PBE run on ullmannite-type PdSbS (space group P213), (001) surface, 6.3 Å film finished: electron work function = 4.78 eV
PBE+D3(BJ) run on BiSb5Se3Te6 (space group Cm), sheet, 2 layers finished: mean NN distance = 2.984 Å, thickness excluding van der Waals radii = 17.05 Å, average layer-to-layer distance = 9.900 Å
PET-OMAD-S (machine-learned potential) run on Sn3CGe2 (space group F222) finished: cell volume per atom = 23.8 Å³/atom
PBE run on rhombohedral AuAg (11-20) surface (space group R-3m), thickness t = 8.8 Å finished: electron work function = 4.58 eV